DFT-r2SCAN gives Cu2HfTeSeS (C2/m) a c_v at 298 K of 0.260 J/g·K.